We ran r²SCAN+D4 on the (010) CdHg2SeTe2 surface in Cmc21, No. 36 (7.8 Å thick film) and found that its VBM depth below vacuum is 5.37 eV.